First-principles data

Crystal & Case & Method & Remark & Result \\
\hline
freestanding (10-10)-oriented film of wurtzite GaN (P63mc, 6 cation layers thick) & 2×1 cell with bare faces: 1 Y substituted for Ga, 33 Å² cell, dopant layer = outermost cation layer & r2SCAN+rVV10 & not checked against measurements & solution energy (taking up rock-salt YN and giving off wurtzite GaN) 0.238 eV per Y; change on doping in the vacuum-level step (face near the dopants minus far face) -2.28 eV \\
a free-standing (111) film of 6 cation layers cut from monoclinic (P21/c) HfO2 & bare, doped with 2 Y for Hf and 1 O vacancy per 49 Å² cell, dopants in the outermost cation layer & r2SCAN+rVV10 & not checked against measurements & solution energy (taking up bixbyite Y2O3 and giving off monoclinic HfO2) -0.326 eV per Y; change on doping in the vacuum-level step (face near the dopants minus far face) -0.31 eV \\
a free-standing (0001) film of 7 cation layers cut from wurtzite (P63mc) AlN & 2×2 cell, with 3 × (OH⁻ added on the positive face and H⁺ added on the negative face), doped with 1 Y for Al per 33 Å² cell, dopants in the outermost cation layer at the polarization's negative face & r2SCAN on r2SCAN+rVV10 geometries & not checked against measurements; includes a lasting rearrangement of the host & solution energy (taking up rock-salt YN and giving off wurtzite AlN) 2.545 eV per Y \\
a free-standing (001) film of 6 cation layers cut from polar orthorhombic (Pca21) Hf0.5Zr0.5O2 & polar axis c, Hf and Zr in alternate planes, 1×2 cell, with 2 × (OH⁻ added on the positive face and H⁺ added on the negative face), doped with 1 Y for Hf and 1 interstitial H per 53 Å² cell, dopants in the middle layers & r2SCAN on r2SCAN+rVV10 geometries & not checked against measurements & solution energy (taking up bixbyite Y2O3 and H2O and giving off monoclinic HfO2) -0.039 eV per Y \\